Computed values

r²SCAN run on fcc-Ir(100) + 1 H adatom/cell, surface unit cell of area 118 Å² (remark: not checked against measurements) finished: k∥-conserving fraction of electron reflection = 0.93, interband share of electron reflection = 0.16
r²SCAN run on corundum-type Ga2O3, lead at the gallium position (PbGa) finished: Q_Bader(Pb), q = +1 = 2.20 e, Q_Bader(Pb), q = 0 = 1.74 e, Q_Bader(Pb), q = -1 = 1.39 e
r²SCAN+rVV10 run on Mg and Nb co-doped wurtzite GaN (8.33% and 4.17% of cation sites, respectively), single-domain, fully relaxed Ga42Mg4Nb2N48 supercell, one special quasi-random structure (remark: this method missed its lab check) finished: piezoelectric coefficient d33 = 3.7 pm/V, piezoelectric coefficient d31 = -1.7 pm/V, piezoelectric coefficient d15 = -3.3 pm/V, thin-film piezoelectric coefficient d33,f along c, substrate-clamped = 2.66 pm/V
r²SCAN run on MoSi2 (molybdenum silicide) [I4/mmm], C11b structure, equibiaxial tension in the (110) plane, out-of-plane stress relaxed finished: stored elastic energy when biaxially strained by 0.8% = 3.0 meV/atom, stored elastic energy when biaxially strained by 2% = 17.8 meV/atom, stored elastic energy when biaxially strained by 4% = 66.4 meV/atom, stored elastic energy when biaxially strained by 6% = 139.7 meV/atom, stored elastic energy when biaxially strained by 8% = 232.4 meV/atom
transition-state theory on rev-vdW-DF2//r²SCAN+rVV10 run on non-crystalline HfO2 with 6.7 surface OH groups per square nanometer, (cyclopentadienyl)tris(dimethylamido)hafnium adsorbed on a full inhibitor layer of 2,2,6,6-tetramethyl-3,5-heptanedione (enol) (bound by Hthd + OH* → C11H19O2* + H2O; 1.7 per nm²), A = 1.19 nm², P = 10 Pa (remark: not checked against measurements; one patch of a glass that a learned potential made; with estimated vibrations) finished: common logarithm of the fraction of sites occupied by the intact molecule at equilibrium at 250 °C, disregarding reactions = -9.6
rev-vdW-DF2 run on reaction CH3CH(CH3)NCHCNC(CH2)CH3* + O* → CH3CH(CH3)NCHCNC(CH2)CH2* + OH* on the Ni(111) surface (remark: not checked against measurements) finished: reaction energy for separately adsorbed reactants and products = 0.09 eV
ωB97M(2)//PBE0-D3(BJ) run on gas-phase reaction Ge(NEtMe)4 + H2O → Ge(NEtMe)3(OH) + HNEtMe (remark: not checked against measurements) finished: ΔH(298 K) of reaction = -18.5 kJ/mol
harmonic transition-state theory on RPBE//rev-vdW-DF2 run on the reaction RuCp2* → Ru(cyclo[CCHCHCHCH])(Cp)* + H* on Ru(0001) precovered with 3.8 NH per nm², 1.59 nm² cell (remark: may be too fast, as any rise to the separated fragments isn't counted; the reactant is unbound in this method, so this means little) finished: log10 of the rate constant of the forward reaction in s⁻¹ at 200 °C = 3.6, log10 of the rate constant of the forward reaction in s⁻¹ at 300 °C = 5.2, log10 of the rate constant of the forward reaction in s⁻¹ at 400 °C = 6.3
binary-encounter-Bethe (BEB) theory on Hartree-Fock orbitals with an ωB97M-V threshold run on gaseous SiCl2(OiPr), name: dichloro(isopropoxo)silicon (remark: not checked against measurements) finished: rate coefficient for ionization by electron impact (Maxwell–Boltzmann distribution, k_BT_e = 2 eV) = 3.4e-16 m³/s, rate coefficient for ionization by electron impact (Maxwell–Boltzmann distribution, k_BT_e = 3 eV) = 2.8e-15 m³/s, rate coefficient for ionization by electron impact (Maxwell–Boltzmann distribution, k_BT_e = 5 eV) = 2e-14 m³/s, rate coefficient for ionization by electron impact (Maxwell–Boltzmann distribution, k_BT_e = 10 eV) = 1.1e-13 m³/s
r²SCAN with HSE06 band edges run on ZnInGaO4 [R3m], Rh on Ga's site, in the growth that favours it most, with chemical potentials relative to the elements of -0.73 eV for Rh and -3.76 eV for Ga (remark: the defect may not keep this charge in a larger cell; not checked against measurements) finished: formation energy in the -2 charge state with the Fermi level at the valence band maximum = 8.41 eV
ωB97M-V//ωB97X-D3(BJ) run on gas-phase electron-impact dissociative ionization e + CF3CHO → CF3⁺ + HCO + 2e, parent molecule: trifluoroacetaldehyde finished: 0 K thermochemical threshold energy = 12.46 eV
PBEsol ΔSCF on r²SCAN+rVV10 geometries run on α-Al2O3 (0001) (hydroxylated, bridging OH: 15.3 nm⁻²), P atom (in F4P; bonded to 4 F, and to O of the surface) of reacted PF5 (split into F4HOP (with OH from the slab, with no bond to the surface) and F (on Al)), surface coverage 0.73 nm⁻² (remark: its lab check passed, but had no case like this; other products may be lower) finished: P 2p3/2 XPS peak position on a binding-energy scale zeroed at the adsorbate-free surface's vacuum level and calibrated with one measured line = 140.80 eV
LAK ΔSCF on r²SCAN geometries run on amorphous In-Ga oxide (In:Ga = 1:2), Ga atom (neighbours O at 1.86, 1.86, 1.87 and 1.98 Å; H at 1.81 Å; nearest metal In at 2.97 Å; 1.81 Å from the defect) at interstitial H (charge -1; as H on metal; nearest metals Ga at 1.8 Å, In at 1.9 Å, In at 2.7 Å, Ga at 2.9 Å and Ga at 3.4 Å) (remark: not checked against measurements; a learned potential made the glass; usually not the lowest form at this charge; without the cell's charged background, about 0.2 eV higher per unit of positive charge) finished: Ga 2p BE shift vs. mean Ga BE of the defect-free film = -0.65 eV
rev-vdW-DF2 on r²SCAN+rVV10 geometries run on amorphous SiOCN with 11% H (modelled as Si40O40N18C10H14), one Ar atom, at one cell's bottleneck, in a ring of 8 Si, 1 C, 2 N and 5 O atoms, centred 2.12 Å from the nearest atom of the undisturbed glass, closest contact Ar to H 2.34 Å (remark: not checked against measurements; the glass is a bond-switching model) finished: percolation barrier for permeation through the glass, measured from the free gas = 0.57 eV, diffusion barrier (highest point on the lowest-barrier path through the glass, relative to the lowest-energy site) = 0.80 eV
PBEsol + Boltzmann transport with a constant mean free path run on D0a NbNi3, crystal structure from r2SCAN, cell edges a, c, b in order of increasing length (remark: not checked against measurements) finished: transverse orbital magnetoresistance Δρ/ρ at Bλ = 100 T nm (averaged over three axes) = 0.98 %, transverse orbital magnetoresistance Δρ/ρ at Bλ = 1000 T nm (averaged over three axes) = 33 %, ordinary (orbital) longitudinal magnetoresistance averaged over three axes at a field–mean-free-path product of 100 T nm = 0.42 %, ordinary (orbital) longitudinal magnetoresistance averaged over three axes at a field–mean-free-path product of 1000 T nm = 11 %
LDA run on Sr-substituted wurtzite ZnO (8.33% cation-site substitution), σ = 0, single SQS configuration, Zn44Sr4O48 (remark: not checked against measurements) finished: static dielectric constant in the c-plane, strain-clamped = 9.33, ε∥(0) for E ∥ c at fixed strain = 10.24
HSE06 run on rock-salt MgO, nitrogen at the oxygen position (NO), charge +2, spin 1/2, about C2v symmetry, nucleus: N with 1 O at 1.46 Å and 4 Mg at 1.98 to 2.33 Å, part of the defect and with the most spin (remark: this charge is never the stable one) finished: ¹⁴N principal hyperfine coupling constant (smallest in magnitude) = -14.8 MHz, ¹⁴N A-tensor eigenvalue of intermediate magnitude = -15.7 MHz, largest-magnitude principal component of the nitrogen-14 hyperfine interaction = 98.5 MHz, part of the ¹⁴N hyperfine constant a_iso due to core-electron spin polarization = -37.3 MHz
HSE06 + Boltzmann transport with a constant relaxation time run on L21 Rh2CuSn, geometry optimized at the r²SCAN level (remark: the same calculation in r2SCAN missed its lab check on Hall coefficients for a constant mean free path) finished: initial slope dρ_H/dB of the ordinary Hall resistivity at 295 K (negative if electron-like) = 3.19 ×10⁻¹⁰ m³/C
r²SCAN+rVV10 run on one Fe atom on free-standing graphene with a divacancy whose 4 rim atoms are each terminated by one H, at the highest point of the minimum-energy path through the sheet finished: structural deformation energy of the sheet = 1.55 eV
ωB97M-V//r²SCAN+rVV10 run on Mo(C6H6)2 adsorbed on amorphous SiO2 with 4.1 Si-CH3 per nm², coverage 0.69 per nm², intact (remark: not checked against measurements; one small patch, and a learned potential made the glass) finished: E_slab+ads − E_slab − E_ads,free = -0.66 eV
optB86b-vdW run on van der Waals stack of 5 MoS2 sheets in the order AbA, BcB, AbA, CaC, AbA, atomic planes listed from the bottom, A/B/C for anions and a/b/c for cations (remark: not checked against measurements) finished: in-plane lattice constant held at the single-layer value = 3.161 Å, interlayer E_bind (per interface) = 25.23 meV/Å^2, electrostatic potential jump from the vacuum below to the vacuum above = 0.2 mV, P_2D (out of plane, positive upward) = 0.002 pC/m
r²SCAN+rVV10 run on Co ad-cluster of 3 atoms on Cu(111), lowest in energy among the flat-lying isomers finished: shortest Co-Co distance in the cluster = 2.38 Å, nearest-neighbor distance to a surface Cu atom = 2.36 Å, Bader net charge on the supported cluster (positive = electron-deficient) = 0.39 e, net spin magnetisation of the cluster by Hirshfeld partitioning = 6.3 Bohr magnetons, E_adh, frozen free-cluster reference (positive = bound) = 6.19 eV
HSE06 run on polar Pca2₁ phase of HfO2 with 9.38 cat.% Ca and compensating vacancies on 4.69% of O sites, σ = 0, single SQS configuration, Hf29Ca3O61 (remark: not checked against measurements; the polar phase is strongly distorted; a more distorted form of the stress-free polar phase is lower) finished: calculated energy band gap (counting any defect levels) = 5.58 eV
r²SCAN run on an extra Ga atom in amorphous SiO2 of ordinary density, built by bond switching, charge +3, mean over cells' lowest sites (remark: the glass is a bond-switching model) finished: atoms-in-molecules (AIM) charge on Ga = 2.04 e, M_tot = 0 Bohr magnetons